Calculated properties

Mn2RuNbO6 (space group R3) by MACE-MPA-0 (machine-learned potential) (remark: not the ground state) -> bulk modulus 160 GPa
SnMoSe4 (space group Pmma, orthorhombic), at 2 GPa by optB88-vdW (remark: doubtful) -> density of states within about 0.4 eV of the Fermi level 0.413 states/eV per atom
Pb2MgSe2Te (space group P-3m1), +2.4% uniaxial strain along [0001] by GGA-PBEsol -> calculated band gap 0.21 eV
Cu3Ge (space group P-6m2), -1.5% biaxial strain in the (0001) plane by PET-OMat-S (machine-learned potential) -> energy relative to the unstrained cell 2.506 meV/atom, mean in-plane stress, positive in tension -2.000 GPa